Simulation summary

LuGa(BO<sub>3</sub>)<sub>2</sub> (R-3) by r2SCAN → V<sub>zz</sub>(Lu) -14.6 ×10²¹ V/m², EFG asymmetry parameter η at the Lu site 0.00, absolute value of eQV_zz/h at the lutetium nucleus 1231 MHz, highest zero-field quadrupole resonance frequency of the Lu nuclei 264 MHz, V<sub>zz</sub>(Ga) -0.83 ×10²¹ V/m², EFG asymmetry parameter η at the Ga site 0.00
Ca<sub>2</sub>Ir<sub>2</sub>Sn<sub>3</sub> (C2/m) by r2SCAN → real permittivity ε′ at 633 nm 3.9, Im(ε) at 633 nm 15
PtSeS (C2/m) by r2SCAN+rVV10 → mean Bader atomic volume of platinum 16.7 Å^3, mean Bader atomic volume of selenium 24.6 Å^3, mean Bader atomic volume of sulfur 22.8 Å^3
BaCdP2O7 (P-1) by r2SCAN → shear modulus of elasticity 29.4 GPa, E 77.9 GPa, Poisson ratio (ν) 0.32, mass density 4.70 g/cm3, bulk modulus under hydrostatic loading 71.6 GPa, universal anisotropy index A^U 0.89